DFT (PBEsol) gives InGaNSb [P3m1] (+3% biaxial strain in the (0001) plane, other dimensions held) a density of states N(E) averaged over approximately E_F ± 0.2 eV of 0.205 states/eV per atom, an elastic strain energy of 17.91 meV atom⁻¹ and an average in-plane normal stress (+ tensile, − compressive) of 4.257 GPa.
DFT (PBEsol) predicts that yavapaiite-type BaO8P2Sn (+2.4% uniaxial strain along [001], other dimensions held) has an effective mass of electrons of 0.65 m0.
r2SCAN meta-GGA gives Pb2BiTaO6 [P4/mmm] an atomic volume of 15 Å³/atom.
DFT (PBEsol) predicts that GaInP2 [Pmn21, no. 31] (+1.5% shear strain between [001] and [100]) has a mean NN distance of 2.397 Å, a minimum distance from Ga to its nearest neighbors of 2.345 Å and a first-shell Ga bond distance (max.) of 2.403 Å.
GFN1-xTB (tight binding) gives a nanosheet of MoS2Se2W (remark: doubtful) a hole eff. mass (directional harmonic avg.) of 0.870 m0.
MS2 gives antiperovskite Ca3OSn [Pm-3m, no. 221] (remark: doubtful: the gap is so narrow that the bands may be crossed or inverted) a calculated minimum vertical band gap of 0.121 eV.
DFT (PBEsol) gives BeZnSTe [Cm] (-0.8% biaxial strain in the (001) plane) an atomic volume of 20 Å³/atom.
PET-MAD-S 1.6 (machine-learned potential) predicts that GeSi5 [P3m1] has an elastic stiffness constant C44 of 47.63 GPa.
PET-OMat-S (machine-learned potential) gives CrCuTe2 [P-3m1, no. 164] an atomic volume of 22 Å³/atom.
DFT (PBE) predicts that BaCaFeNbO6 [F-43m] (remark: not the ground state) has a calculated density of 5.371 g/cm3, a mean NN distance of 2.168 Å, a lattice parameter a of 8.052 Å and an average of the 12 shortest interatomic distances from the Ba site of 2.847 Å.
DFT (PBEsol) predicts that CCrHf [P3m1, no. 156] has an atomic volume of 13 Å³/atom.
GFN1-xTB (tight binding) gives Al4As2NP [R3m, no. 160] an atomic volume of 19 Å³/atom.